{"formula": "SrLuCuS3", "sg": "Cmcm", "case": "Zr-for-Lu substitution", "xc": "r2SCAN with HSE06 band edges", "remark": "further charges may be stable", "emission FWHM at 300 K for hole capture in charge state 0 [eV]": 0.34}